compound & space group & system & functional & calculated band gap [eV] \\
\hline
ScGe$_2$GaSeS$_4$ & Cm & same cell size and shape as ScGe$_2$SbSeS$_4$ & HSE & 0.7 \\